First-principles data

* FeCuSbAs in P3m1: PET-OMat-S (machine-learned potential) C44 20.22 GPa, ν (Hill average) 0.361, longitudinal sound speed in the polycrystalline material 4.054 km s⁻¹, polycrystalline transverse sound velocity 1.891 km s⁻¹, θD from elastic constants 247.0 K
* Ag₆InSn in P4/mmm, tetragonal: PET-OMAD-S (machine-learned potential) C44 30.03 GPa, ν (Hill average) 0.405, longitudinal sound speed in the polycrystalline material 3.603 km s⁻¹, polycrystalline transverse sound velocity 1.437 km s⁻¹, θD from elastic constants 184.9 K